First-principles data

m-Hf0.5Zr0.5O2 (-111) slab in vacuum (P21/c, 6 cation layers), Hf and Zr in alternate planes, bare / r2SCAN+rVV10 (remark: not checked against measurements) / surface stress along the 6.73 Å cell edge (tensile positive): 3.75 N/m / in-plane surface stress normal to the 6.73 Å lattice vector (positive = tensile): 2.24 N/m / surface shear stress magnitude along the 6.73 Å cell vector: 0.12 N/m